Computed values

Task: estimate the r2SCAN meta-GGA result for Ti5ZnIn2 [I4/mmm].
Answer: per-atom electron population of the occupied In(5p) states 2.5 and indium 5p band centre (filled states only, Fermi level at zero) -3.28 eV

Q: What does r2SCAN meta-GGA give for cubic Sn2Nd2O7 [Fd-3m, no. 227]?
A: The per-atom electron population of the occupied Nd(5d) states is 1.2, the neodymium 5d band centre (filled states only, valence band top at zero) is -2.26 eV, the per-atom electron population of the occupied Sn(5s) states is 0.7, the tin 5s band centre (filled states only, valence band top at zero) is -5.98 eV, the per-atom electron population of the occupied Sn(5p) states is 0.9 and the tin 5p band centre (filled states only, valence band top at zero) is -3.36 eV.

Q: What does r2SCAN+rVV10 give for rhombohedral LiNaRbAs [R3m, no. 160]?
A: The per-atom electron population of the occupied Rb(4p) states is 6.0, the rubidium 4p band centre (filled states only, valence band top at zero) is -12.13 eV, the per-atom electron population of the occupied As(4s) states is 1.7, the arsenic 4s band centre (filled states only, valence band top at zero) is -9.01 eV, the per-atom electron population of the occupied As(4p) states is 4.8 and the arsenic 4p band centre (filled states only, valence band top at zero) is -0.89 eV.

Task: estimate the r2SCAN+rVV10 result for Cs4U(SCN)8 [P4/n].
Answer: per-atom electron population of the occupied Cs(5p) states 6.0, cesium 5p band centre (filled states only, valence band top at zero) -8.31 eV, per-atom electron population of the occupied U(6d) states 1.7, uranium 6d band centre (filled states only, valence band top at zero) -6.13 eV, per-atom electron population of the occupied U(5f) states 2.7 and uranium 5f band centre (filled states only, valence band top at zero) -0.86 eV

Q: What does r2SCAN meta-GGA give for monoclinic Ru2Y2Si2B [C2/m, no. 12]?
A: The per-atom electron population of the occupied Y(4d) states is 2.0, the yttrium 4d band centre (filled states only, Fermi level at zero) is -2.61 eV, the per-atom electron population of the occupied Ru(4d) states is 7.4, the ruthenium 4d band centre (filled states only, Fermi level at zero) is -2.97 eV, the per-atom electron population of the occupied Si(3p) states is 2.8 and the silicon 3p band centre (filled states only, Fermi level at zero) is -3.29 eV.

Task: estimate the r2SCAN meta-GGA result for SrRhO2 [Cmcm].
Answer: per-atom electron population of the occupied Rh(4d) states 7.7, rhodium 4d band centre (filled states only, Fermi level at zero) -2.60 eV, per-atom electron population of the occupied O(2p) states 5.0 and oxygen 2p band centre (filled states only, Fermi level at zero) -4.16 eV

Task: estimate the r2SCAN meta-GGA result for monoclinic Ti3Bi4O12.
Answer: per-atom electron population of the occupied O(2p) states 4.9 and oxygen 2p band centre (filled states only, valence band top at zero) -2.56 eV

Task: estimate the r2SCAN meta-GGA result for hexagonal MnHfGe [P-62m, no. 189].
Answer: per-atom electron population of the occupied Ge(4p) states 3.3 and germanium 4p band centre (filled states only, Fermi level at zero) -3.41 eV

Task: estimate the r2SCAN+U result for rhombohedral Fe2P3O12 [R-3c, no. 167].
Answer: per-atom electron population of the occupied Fe(3d) states 5.6, iron 3d band centre (filled states only, Fermi level at zero) -5.55 eV, per-atom electron population of the occupied P(3p) states 1.0, phosphorus 3p band centre (filled states only, Fermi level at zero) -4.88 eV, per-atom electron population of the occupied O(2p) states 5.0 and oxygen 2p band centre (filled states only, Fermi level at zero) -2.91 eV

Task: estimate the r2SCAN meta-GGA result for rhombohedral Sc3CeLi4Se8 [R-3m, no. 166].
Answer: per-atom electron population of the occupied Ce(5d) states 1.9, per-atom electron population of the occupied Ce(4f) states 1.2, cerium 4f band centre (filled states only, valence band top at zero) -0.33 eV, per-atom electron population of the occupied Sc(3d) states 1.6, per-atom electron population of the occupied Se(4p) states 4.9 and selenium 4p band centre (filled states only, valence band top at zero) -3.41 eV

Task: estimate the r2SCAN meta-GGA result for Ti2MnIr [P4/mmm].
Answer: per-atom electron population of the occupied Ti(3d) states 2.9, titanium 3d band centre (filled states only, Fermi level at zero) -2.50 eV, per-atom electron population of the occupied Mn(3d) states 6.0, manganese 3d band centre (filled states only, Fermi level at zero) -1.64 eV, per-atom electron population of the occupied Ir(5d) states 8.0 and iridium 5d band centre (filled states only, Fermi level at zero) -3.89 eV

Q: What does r2SCAN+U give for trigonal PuSrCsBr6 [P-31c, no. 163]?
A: The per-atom electron population of the occupied Cs(5p) states is 6.0, the cesium 5p band centre (filled states only, valence band top at zero) is -7.34 eV, the per-atom electron population of the occupied Pu(6d) states is 1.8, the per-atom electron population of the occupied Pu(5f) states is 5.2, the plutonium 5f band centre (filled states only, valence band top at zero) is -0.56 eV and the per-atom electron population of the occupied Br(4p) states is 5.5.

Task: estimate the r2SCAN meta-GGA result for Mn2Pt9Cu [P4/mmm].
Answer: per-atom electron population of the occupied Mn(3d) states 5.5, manganese 3d band centre (filled states only, Fermi level at zero) -2.93 eV, per-atom electron population of the occupied Pt(5d) states 9.0, platinum 5d band centre (filled states only, Fermi level at zero) -3.48 eV, per-atom electron population of the occupied Cu(3d) states 9.7 and copper 3d band centre (filled states only, Fermi level at zero) -2.29 eV

Task: estimate the r2SCAN meta-GGA result for orthorhombic Cu2NiMg3 [Cmmm, no. 65].
Answer: per-atom electron population of the occupied Ni(3d) states 9.1, nickel 3d band centre (filled states only, Fermi level at zero) -1.48 eV, per-atom electron population of the occupied Cu(3d) states 9.9 and copper 3d band centre (filled states only, Fermi level at zero) -3.20 eV

Q: What does r2SCAN meta-GGA give for hexagonal Sr3BO3P [P63/mmc, no. 194]?
A: The per-atom electron population of the occupied B(2p) states is 1.0, the boron 2p band centre (filled states only, valence band top at zero) is -5.70 eV, the per-atom electron population of the occupied P(3p) states is 4.9, the phosphorus 3p band centre (filled states only, valence band top at zero) is -0.56 eV, the per-atom electron population of the occupied O(2p) states is 5.1 and the oxygen 2p band centre (filled states only, valence band top at zero) is -4.14 eV.

Task: estimate the r2SCAN meta-GGA result for orthorhombic AuIrMg4La2 [Amm2, no. 38].
Answer: per-atom electron population of the occupied Au(5d) states 9.6 and gold 5d band centre (filled states only, Fermi level at zero) -5.33 eV

Q: What does r2SCAN+U give for monoclinic Cu3FeP4O16 [Pm, no. 6]?
A: The per-atom electron population of the occupied Cu(3d) states is 9.1, the copper 3d band centre (filled states only, Fermi level at zero) is -3.85 eV, the per-atom electron population of the occupied Fe(3d) states is 5.6, the iron 3d band centre (filled states only, Fermi level at zero) is -5.97 eV, the per-atom electron population of the occupied P(3p) states is 1.0 and the phosphorus 3p band centre (filled states only, Fermi level at zero) is -5.23 eV.

Task: estimate the r2SCAN+U result for trigonal UTlNaBr6 [P-31c, no. 163].
Answer: per-atom electron population of the occupied Tl(6s) states 2.0, thallium 6s band centre (filled states only, valence band top at zero) -3.68 eV, per-atom electron population of the occupied Tl(6p) states 0.7, per-atom electron population of the occupied U(6d) states 2.2, per-atom electron population of the occupied U(5f) states 2.8 and uranium 5f band centre (filled states only, valence band top at zero) -0.83 eV

Q: What does r2SCAN meta-GGA give for Cu5AgAu4 [P4/mmm]?
A: The per-atom electron population of the occupied Cu(3d) states is 9.8, the copper 3d band centre (filled states only, Fermi level at zero) is -2.54 eV, the per-atom electron population of the occupied Ag(4d) states is 9.8, the silver 4d band centre (filled states only, Fermi level at zero) is -5.14 eV, the per-atom electron population of the occupied Au(5d) states is 9.7 and the gold 5d band centre (filled states only, Fermi level at zero) is -4.89 eV.

Q: What does r2SCAN meta-GGA give for tetragonal Ti2ZrMg [P4mm, no. 99]?
A: The per-atom electron population of the occupied Zr(4d) states is 3.4, the zirconium 4d band centre (filled states only, Fermi level at zero) is -1.30 eV, the per-atom electron population of the occupied Ti(3d) states is 2.9 and the titanium 3d band centre (filled states only, Fermi level at zero) is -1.15 eV.

Task: estimate the r2SCAN+rVV10 result for orthorhombic NbCu3Te2Se2 [Cmm2, no. 35].
Answer: per-atom electron population of the occupied Te(5p) states 4.4, tellurium 5p band centre (filled states only, valence band top at zero) -2.93 eV, per-atom electron population of the occupied Se(4p) states 4.6 and selenium 4p band centre (filled states only, valence band top at zero) -3.54 eV

Q: What does r2SCAN meta-GGA give for orthorhombic In2Rh3Sb [Cmcm, no. 63]?
A: The per-atom electron population of the occupied Sb(5s) states is 1.5, the antimony 5s band centre (filled states only, Fermi level at zero) is -10.16 eV, the per-atom electron population of the occupied Sb(5p) states is 3.0 and the antimony 5p band centre (filled states only, Fermi level at zero) is -3.99 eV.

Task: estimate the r2SCAN meta-GGA result for tetragonal ZnNi4La2As3 [P-4m2, no. 115].
Answer: per-atom electron population of the occupied La(5d) states 2.4, lanthanum 5d band centre (filled states only, Fermi level at zero) -2.92 eV, per-atom electron population of the occupied La(4f) states 0.2, lanthanum 4f band centre (filled states only, Fermi level at zero) -1.99 eV, per-atom electron population of the occupied Ni(3d) states 8.9 and nickel 3d band centre (filled states only, Fermi level at zero) -1.91 eV

Q: What does r2SCAN meta-GGA give for orthorhombic Pb4Pd2YbEu [Amm2, no. 38]?
A: The per-atom electron population of the occupied Yb(4f) states is 13.8, the ytterbium 4f band centre (filled states only, Fermi level at zero) is -0.30 eV, the per-atom electron population of the occupied Pd(4d) states is 9.3, the palladium 4d band centre (filled states only, Fermi level at zero) is -3.12 eV, the per-atom electron population of the occupied Pb(6s) states is 1.5 and the lead 6s band centre (filled states only, Fermi level at zero) is -8.69 eV.

Task: estimate the r2SCAN meta-GGA result for Ta6MnGa2 [P-62m].
Answer: per-atom electron population of the occupied Ga(4p) states 2.5 and gallium 4p band centre (filled states only, Fermi level at zero) -3.09 eV

Task: estimate the r2SCAN meta-GGA result for orthorhombic Zn3PdBa [Cmcm, no. 63].
Answer: per-atom electron population of the occupied Ba(5p) states 6.0, barium 5p band centre (filled states only, Fermi level at zero) -13.96 eV, per-atom electron population of the occupied Pd(4d) states 9.6, palladium 4d band centre (filled states only, Fermi level at zero) -3.16 eV, per-atom electron population of the occupied Zn(3d) states 10 and zinc 3d band centre (filled states only, Fermi level at zero) -7.40 eV

Task: estimate the r2SCAN meta-GGA result for tetragonal SnCu3Pd12 [P4/mmm, no. 123].
Answer: per-atom electron population of the occupied Sn(5p) states 2.4 and tin 5p band centre (filled states only, Fermi level at zero) -4.34 eV

Task: estimate the r2SCAN meta-GGA result for rhombohedral Al3Ag2 [R-3m, no. 166].
Answer: per-atom electron population of the occupied Ag(4d) states 9.8, silver 4d band centre (filled states only, Fermi level at zero) -5.85 eV, per-atom electron population of the occupied Al(3p) states 2.3 and aluminum 3p band centre (filled states only, Fermi level at zero) -4.24 eV

Task: estimate the r2SCAN meta-GGA result for tetragonal Ga2Rh4NiSc [P4/mmm, no. 123].
Answer: per-atom electron population of the occupied Ga(4s) states 1.2, gallium 4s band centre (filled states only, Fermi level at zero) -7.29 eV, per-atom electron population of the occupied Ga(4p) states 2.2 and gallium 4p band centre (filled states only, Fermi level at zero) -3.78 eV

Task: estimate the r2SCAN meta-GGA result for orthorhombic Ga5As3S3 [Pmm2, no. 25].
Answer: per-atom electron population of the occupied Ga(4s) states 1.0, gallium 4s band centre (filled states only, valence band top at zero) -7.34 eV, per-atom electron population of the occupied Ga(4p) states 1.8, per-atom electron population of the occupied As(4s) states 1.4, arsenic 4s band centre (filled states only, valence band top at zero) -11.04 eV and per-atom electron population of the occupied As(4p) states 3.7

Q: What does r2SCAN+rVV10 give for triclinic C14H18ClNO2 [P-1, no. 2]?
A: The per-atom electron population of the occupied C(2p) states is 2.8, the carbon 2p band centre (filled states only, valence band top at zero) is -5.20 eV, the per-atom electron population of the occupied H(1s) states is 0.7, the hydrogen 1s band centre (filled states only, valence band top at zero) is -5.47 eV, the per-atom electron population of the occupied O(2p) states is 4.4 and the oxygen 2p band centre (filled states only, valence band top at zero) is -4.35 eV.

Q: What does r2SCAN meta-GGA give for cubic SnGa6Sr12 [Im-3, no. 204]?
A: The per-atom electron population of the occupied Sn(5p) states is 4.3 and the tin 5p band centre (filled states only, Fermi level at zero) is -1.15 eV.